* InGaZnO₄ in a low-density amorphous state at 4.75 g/cm³, O atom (bonded to 2 In and 1 Ga; 3.37 Å from the defect) at an O vacancy holding one H (charge -1; as H on metal; the missing O was bonded to 2 In and 1 Zn; nearest metals In at 1.4 Å, In at 2.4 Å, Zn at 2.6 Å, Ga at 3.1 Å and In at 3.7 Å): r²SCAN (remark: such values missed their lab check; a learned potential made the glass; metals trap two of the electrons, and in HSE06 such forms are almost never as stable as charge +1) ¹⁷O quadrupolar coupling constant C_Q 5.01 MHz, asymmetry ηQ of the quadrupole coupling tensor 0.60